| crystal | system | method | closest N(ads)–Ru(surf) contact [angstrom] | maximum C-C bond length within the adsorbate [angstrom] | internal C-N bond length of the adsorbate [angstrom] |
|---|---|---|---|---|---|
| (CH₃)₃CNH₂ adsorbed on Ru(0001) already carrying 11.8 F adatoms per square nanometre | 1.02 nm² of surface per periodic cell | rev-vdW-DF2 | 2.23 | 1.54 | 1.54 |